Simulation summary

Compound, Case, Method, Remark, Energy per atom relative to the bulk metal [eV], Binding energy per atom against free atoms (positive if bound) [eV], Energy to split into adsorbed clusters of 3 and 2 atoms [eV]
5-atom Ag nanocluster on the (101) face of α-cristobalite SiO2 carrying 2.4 Me3SiO groups/nm² and 2.4 OH groups/nm², "lowest form found, unreacted with the surface", r2SCAN+rVV10, this method missed its lab check; may include a change of the surface itself; an atom lies within the surface; the program warned about an electronic state; the flat form isn't level, 1.49, 1.68, 1.29